Computed values

CCSD(T)//ωB97X-D3(BJ) run on gas-phase reaction e + MoBr2(CO)2 → CO⁺ + MoBr2(CO) + 2e (remark: not checked against measurements) finished: thermochemical threshold energy at 0 K = 15.71 eV
PBE0-D3(BJ)//ωB97X-D3(BJ) run on dissociative electron capture by gaseous PH2(OH) to give PH(OH)⁻ and atomic hydrogen (remark: not checked against measurements) finished: thermochemical threshold energy at 0 K = 2.48 eV
r2SCAN-D4//ωB97X-D3(BJ) run on the gas-phase dissociative ionization e⁻ + GeEt2 → GeEt + C2H5⁺ + 2 e⁻ (remark: not checked against measurements) finished: thermochemical threshold energy at 0 K = 10.62 eV
ωB97M-V//ωB97X-D3(BJ) run on gas-phase dissociative electron attachment e⁻ + Rh(iPr-amd)(CO) → Rh(iPr-amd)⁻ + CO, iPr-amd: N,N'-diisopropylacetamidinato (remark: not checked against measurements; a ground state's spin is unsure) finished: thermochemical threshold energy at 0 K = 1.85 eV